DFT results

[transition-state theory on r2SCAN-D4//PBE0-D3(BJ)] gas-phase reaction GaMe2(NHEt) → GaMe2(NH2) + C2H4 (remark: not checked against measurements; a lower saddle may have been missed): log10 k∞ (s⁻¹) at 200 °C = -17.3, log10 k∞ (s⁻¹) at 300 °C = -11.9, log10 k∞ (s⁻¹) at 400 °C = -8.1
[r2SCAN with half a core hole] amorphous In-Ga-Zn oxide (In:Ga:Zn = 5:1:6), O atom (neighbours Ga at 1.91 Å (which has 4 O), Zn at 2.01 Å (4 O), In at 2.26 Å (5 O), In at 2.28 Å (5 O); 2.14 Å from the defect) at an O vacancy (charge +2; the missing O was bonded to 1 In, 1 Ga and 2 Zn; nearest metals Zn at 2.0 Å, Ga at 2.1 Å, In at 2.3 Å, Zn at 2.8 Å and Zn at 3.0 Å) (remark: such values missed their lab check; a learned potential made the glass): O K-edge NEXAFS onset shift referenced to the same atom without the defect = -0.33 eV, shift in the center of gravity of the O K-edge absorption relative to the same atom without the defect = -0.12 eV
[ωB97M-V//ωB97X-D3(BJ)] gas-phase ligand-exchange reaction HfF4 + Al(CH3)3 → Hf(CH3)F3 + Al(CH3)2F (remark: not checked against measurements): heat of reaction ΔH at 298 K = 11.1 kJ mol⁻¹, reaction Gibbs free energy (T = 100 °C, p = 1 bar) = 2.5 kJ mol⁻¹, reaction Gibbs free energy (T = 200 °C, p = 1 bar) = 0.0 kJ mol⁻¹, reaction Gibbs free energy (T = 300 °C, p = 1 bar) = -2.5 kJ mol⁻¹, reaction Gibbs free energy (T = 400 °C, p = 1 bar) = -5.0 kJ mol⁻¹
[r2SCAN+rVV10] vacancy-compensated Zn-doped wurtzite Al0.75Sc0.25N (Zn on 12.5% of cation sites, vacancies on 4.17% of N sites), zero external stress, random alloy modelled by one Al30Sc12Zn6N46 SQS, no domain walls (remark: not checked against measurements): C11 = 273 GPa, C12 = 134 GPa, C13 = 113 GPa, C33 = 200 GPa, C44 = 91 GPa
[LAK on r2SCAN geometries] low-density non-crystalline InGaZnO4 (mass density 5.53 g/cm³), O atom (bonded to 2 In and 1 Zn; 2.87 Å from the defect) at an O vacancy holding one H (charge +1; as H on metal; the missing O was bonded to 2 In and 1 Zn; nearest metals In at 2.1 Å, In at 2.1 Å, Zn at 2.7 Å, Zn at 3.6 Å and Zn at 3.6 Å) (remark: such values missed their lab check; a learned potential made the glass): ¹⁷O NMR quadrupolar coupling parameter C_Q = 3.79 MHz
[r²SCAN] amorphous Ga-Zn-O with Ga:Zn = 2:1, O vacancy holding one H (charge 0; as H on metal; the missing O was bonded to 2 Ga and 1 Zn; nearest metals Ga at 1.6 Å, Ga at 1.8 Å, Zn at 2.1 Å, Ga at 3.2 Å and Ga at 3.3 Å) (remark: not checked against measurements; a learned potential made the glass; this form is never the stable one in HSE06): square root of the second central moment of the full EPR spectrum due to In, Ga and H hyperfine interactions = 52.3 mT, rms EPR linewidth ΔB_rms (whole pattern, In, Ga and H hyperfine structure, top-contributing nucleus left out) = 32.1 mT, spin participation number divided by the number of atoms in the cell (N ≈ 170) = 0.048
[GGA-PBEsol] aluminum, V_{Al}-Mn_{Al} pair, at the global minimum of its migration energy profile: m_loc (solute) = 2.0 μB, change in total magnetic moment due to the defect = 2.0 μB
[ωB97M-V/SMD//B3LYP-D4 with no outer waters] aqueous [Al(C6H5O7)(H2O)3], octahedral, singlet, ligand bound by 1 alcohol O and 2 carboxyl O, protonated at carboxyl O; ligand, in any protonation state: citrate: partial charge on Al from IAO population analysis = 1.47 e, intrinsic atomic orbital charge on the citrate ligand = -2.11 e, IAO charge per coordinated H2O (avg.) = 0.21 e, IAO partial charge of the most positively charged hydrogen atom = 0.452 e
[r2SCAN+rVV10] densified a-SiO2, one HCl molecule, bottleneck of one cell, ring = 11 Si + 11 O, d(bottleneck center–nearest atom) = 1.39 Å in the unperturbed host, guest–host d_min = 2.03 Å for H···O (remark: not checked against measurements; the glass is a bond-switching model; for the intact gas, which may also react with the glass): permeation energy barrier ΔE_perm (top of the easiest pathway through the glass, with the free gas as zero) = 3.11 eV, migration barrier from the lowest-energy site to the highest saddle point on the most favorable path through the glass = 2.87 eV, zero-point contribution to the permeation barrier = 0.08 eV
[r²SCAN] amorphous In-Ga-O with In:Ga = 1:2, Ga atom (bonded to 5 O; to 6 O without the defect; 2.34 Å from the defect) at an O vacancy (charge 0; the missing O was bonded to 1 In and 3 Ga; nearest metals In at 1.8 Å, Ga at 1.9 Å, Ga at 2.3 Å, Ga at 2.3 Å and Ga at 3.2 Å) (remark: such values missed their lab check; a learned potential made the glass): C_Q(⁷¹Ga) = -22.1 MHz, η (EFG) = 0.53
[r2SCAN+rVV10] initially bare Si0.5Ge0.5(100), with buckled dimers (p(2×2)), after adsorbing 9.8 F per nm², 1.23 nm² surface cell (remark: a rebuilt layer, which a real surface needn't reach; one random arrangement of the alloy; this method missed its lab check on level shifts): valence band edge of the top half of the slab, referenced to the vacuum level = -6.22 eV, LUMO level of the upper half of the slab relative to vacuum = -5.20 eV
[HSE] interstitial hydrogen close to the interface between Al2O3 and GaN(0001), interface 1: Ga-face GaN(0001)/Al2O3, 1.3 Å into GaN, coordination: 1 N (q = +1), 1 Ga (q = -1) (remark: one site in one model): integrated spin density in charge state +1 = 0.00 μB, shortest bond distance from the H atom, to a neighbouring N, charge state +1 = 1.012 Å, q_IAO(H), charge state +1 = 0.24 e
[RPBE//rev-vdW-DF2] decomposition C2H6* → C2H5* + H* over Si-terminated IrSi(011), indexed with b < a < c (remark: not checked against measurements): energy change of the surface reaction, each species adsorbed on its own = -0.21 eV
[harmonic transition-state theory on RPBE//rev-vdW-DF2] CH3CH(CH3)OH* → CH3CH(CH3)O* + H* on Ir(111): log10 kf(200 °C) in s⁻¹ = 5.0, log10 kf(300 °C) in s⁻¹ = 6.3, log10 kf(400 °C) in s⁻¹ = 7.2, log10 of the reverse rate constant in s⁻¹ at 300 °C, per site at unit coverages = 8.5, log₁₀ of the surface reaction probability per collision from the gas phase at 300 °C = -11.2
[harmonic transition-state theory on RPBE//rev-vdW-DF2] reaction Ru(dmbd)(CO)3* → Ru(CO)3* + dmbd* on Ru(0001) precovered with 1.3 dmbd per nm², 1.59 nm² cell, dmbd: 2,3-dimethylbutadiene (remark: a lower path may have been missed; only an estimate, as no saddle converged; may be too fast, as any rise to the separated fragments isn't counted): log10 γ (reaction probability per gas-phase collision with the surface, no blocking by the layer, 300 °C) = -5.6
[r²SCAN] In-Ga-Zn oxide (amorphous, 1:1:4 metal atomic ratio), O atom (bonded to 2 Ga and 2 Zn; 2.94 Å from the defect) at an O vacancy holding one H (charge +1; as H on metal; the missing O was bonded to 1 In, 1 Ga and 2 Zn; nearest metals Ga at 1.9 Å, Zn at 2.0 Å, In at 2.5 Å, Zn at 2.6 Å and Zn at 3.3 Å) (remark: such values missed their lab check; a learned potential made the glass): ¹⁷O NMR quadrupolar coupling parameter C_Q = 2.73 MHz, η (EFG) = 0.79
[PBE0-D3(BJ)/SMD//B3LYP-D4] the aqueous cleavage of the Si-Si bond of Si(OH)3-SiH2BH3⁻ (a cluster model of boron-doped silicon) by HF, 3 further explicit waters, etchant at 1 mol/L, associative path (remark: this method missed its lab check): Gibbs free energy of association of the separated reactants into the reactant complex at 25 °C = 13.6 kJ mol⁻¹, G(TS1) − G(separated reactants) for Si–F formation at 25 °C = 89.6 kJ mol⁻¹, free energy of the adduct intermediate relative to the isolated reactants at 25 °C = 63.1 kJ mol⁻¹, relative Gibbs energy of TS2 at 25 °C (Si-Si bond cleavage and 2 H transfers, separated reactants = 0) = 167.0 kJ mol⁻¹, ΔG(separated reactants → product complex) at 25 °C = -105.7 kJ mol⁻¹
[transition-state theory with Eckart tunneling on PW6B95-D3(BJ)//ωB97X-D3(BJ)] gas-phase reaction RuO4 + Si(OOH)(OSiH3)3 → RuO3(OOSi(OSiH3)3)(OH), second reactant: a molecular model of a hydroperoxide; surface modeled: silica (remark: not checked against measurements): log₁₀ of the second-order rate constant (cm³ molecule⁻¹ s⁻¹) in the infinite-pressure limit at 100 °C = -28.3, log₁₀ of the second-order rate constant (cm³ molecule⁻¹ s⁻¹) in the infinite-pressure limit at 200 °C = -25.6, log₁₀ of the second-order rate constant (cm³ molecule⁻¹ s⁻¹) in the infinite-pressure limit at 300 °C = -23.9, log₁₀ of the second-order rate constant (cm³ molecule⁻¹ s⁻¹) in the infinite-pressure limit at 400 °C = -22.6
[harmonic transition-state theory on RPBE//rev-vdW-DF2] SiFCH3* → SiCH3* + F* on Mo(110): log10 kf(200 °C) in s⁻¹ = 11.8, log10 kf(300 °C) in s⁻¹ = 12.0, log10 kf(400 °C) in s⁻¹ = 12.1, log10 of the reverse rate constant in s⁻¹ at 300 °C, per site at unit coverages = 6.6
[GGA-PBEsol] a 4-atom Ir cluster on bare wurtzite ZnO(10-10), lowest form found, unreacted with the surface (remark: the same calculation in r2SCAN+rVV10 missed its lab check; rests on an intact structure that is metastable against reacting with the surface; the flat form isn't level): energy gain per atom on clustering of isolated adatoms (positive if clustering is favorable) = 2.39 eV, ΔE per atom relative to bulk metal = 2.92 eV, cohesive energy per atom of the adsorbed cluster, including its bonding to the surface, vs. free atoms (positive = bound) = 5.46 eV, dissociation energy into adsorbed 2-atom and 2-atom clusters = 3.88 eV
[binary-encounter-Bethe (BEB) theory on Hartree-Fock orbitals with an ωB97M-V threshold] gaseous Mo(NtBu)2Cl2, name: bis(tert-butylimido)dichloromolybdenum (remark: not checked against measurements; Hartree-Fock's electronic state may differ from DFT's): peak electron-impact total ionization cross section (TICS) = 33.7 Å², electron kinetic energy at the ionisation cross-section peak (E_peak) = 77 eV
[r²SCAN] additional O atom in a-Ta4N5, mean over cells, most stable site half filled in equilibrium with ideal triplet O2 gas (remark: not checked against measurements; a most stable site has a host atom moved to another place, and a lower one may have been missed; a learned potential made the glass): log10 of the gas pressure in bar at 25 °C = -139.1, log10 of the gas pressure in bar at 100 °C = -109.2, log10 of the gas pressure in bar at 400 °C = -56.4
[ωB97M-V//ωB97X-D3(BJ)] the gas-phase dissociative electron attachment e⁻ + Sn(GeH3)Cl3 → SnCl3⁻ + GeH3 (remark: not checked against measurements): thermochemical onset at 0 K = -1.47 eV
[ωB97M-V/SMD//B3LYP-D4 with 12 explicit outer waters] [SnCl(OH)5]²⁻ in aqueous solution, octahedral coordination, spin singlet: combined IAO charge of all outer-sphere H2O molecules = -0.63 e
[r2SCAN+rVV10] Si(nPr)(OMe)3 adsorbed on hydroxylated monoclinic ZrO2(-111), with 4.5 bridging OH per nm², molecular adsorption, coverage 0.75 nm⁻² (remark: a bond of the surface opens): distortion energy of the surface on adsorption = 0.77 eV, adsorbate strain energy (distortion/interaction analysis) = 3.19 eV, adsorbate-surface interaction energy E_int at the adsorbed geometry = -6.26 eV, nonlocal correlation contribution to the adsorption energy (dispersion) = -0.82 eV
[HSE06 ΔSCF on r2SCAN geometries] In-Ga-Zn oxide (amorphous, 2:1:3 metal atomic ratio), nearest metal to an H on metal at interstitial H (charge -1) (remark: not checked against measurements; a learned potential made the glass; without the cell's charged background, about 0.2 eV higher per unit of positive charge; some sites aren't minima in HSE06; most sites probably have a lower form): mean Zn 2p core-level binding-energy shift over 4 Zn sites (relative to the Zn mean in the defect-free film) = 0.13 eV, Zn 2p binding energy minus its mean value in the defect-free film (minimum over 4 Zn sites) = -0.39 eV, Zn 2p core-level shift (CLS) from the mean Zn 2p BE of the defect-free film, maximum across the 4 sites that are Zn = 0.64 eV
[transition-state theory on r2SCAN+rVV10] amorphous TiO2 with 4.1 OH/nm², reaction HfCp2Me2 → Hf(C5H5)2Me* + Me* (HfCp2Me2 = bis(cyclopentadienyl)dimethylhafnium), 1.46 nm² supercell, gas pressure 10 Pa (remark: this method missed its lab check on sticking probabilities; a lower path may exist; one patch of a glass that a learned potential made; with estimated vibrations): log10 of the first-order pre-exponential factor for reaction of the adsorbed species in s⁻¹ at 250 °C = 11.2, log10 of the rate constant from the adsorbed state in s⁻¹ at 250 °C = 5.7
[HISS] O interstitial in amorphous In-Ga-Zn-O (In:Ga:Zn = 10:1:1), site relaxing to a peroxide at q = 0, first O: d(O–In) = 2.29, 2.37 Å, second O: d(O–Zn) = 2.07 Å, d(O–In) = 2.18, 2.30 Å (remark: a learned potential made the glass; not checked against measurements, and a related check on crystals missed; a single hole may be bound too weakly; one site in one model): charge-state transition level (0/-) under the CBM = 1.17 eV, charge-state transition level (-/2-) under the CBM = 1.00 eV, charge-state transition level (0/-) referenced to the VBM = 1.81 eV, charge-state transition level (-/2-) referenced to the VBM = 1.98 eV
[r2SCAN-D4//PBE0-D3(BJ)] gas-phase reaction La(NEt2)3 → LaH(NEt2)2 + EtN=CHMe (remark: not checked against measurements): heat of reaction at 298 K (ΔH, negative if exothermic) = 176.8 kJ mol⁻¹
[B2GP-PLYP-D3(BJ)//ωB97X-D3(BJ)] gas-phase ion-pair formation e⁻ + SnMe2(iPr) → SnMe(iPr)⁺ + CH3⁻ + e⁻ (remark: not checked against measurements): thermochemical onset at 0 K = 8.97 eV
[r2SCAN+rVV10//rev-vdW-DF2] N–O bond scission of NO* to N* + O* over the Co/Si termination of CoSi2(110) (remark: the same calculation in rev-vdW-DF2 missed its lab check): activation barrier relative to the adsorbed reactant = 0.23 eV
[GGA-PBEsol] PtAl2 (space group Fm-3m), interstitial Pt (remark: the same calculation in r2SCAN missed its lab check on diffusion in compounds): migration energy = 2.51 eV, activation enthalpy of diffusion, ΔHf + ΔHm, at stoichiometry and 300 °C = 2.87 eV